First-principles data

AlH/RhAl(110) with mixed Al/Rh termination | rev-vdW-DF2 | minimum adsorbate–surface Al–Rh distance 2.45 angstrom | shortest adsorbate-surface Al-Al bond length 2.90 angstrom | intramolecular Al–H bond length of the adsorbed species 1.59 angstrom
Al(hfac) adsorbed on Rh(111), hfac: hexafluoroacetylacetonate | rev-vdW-DF2 | minimum adsorbate–surface Al–Rh distance 2.46 angstrom | minimum adsorbate–surface C–Rh distance 2.14 angstrom | minimum adsorbate–surface O–Rh distance 2.18 angstrom | longest Al–O bond in the adsorbed species 1.87 angstrom | longest O–C bond in the adsorbed species 1.41 angstrom | longest C-C bond length in the adsorbate 1.53 angstrom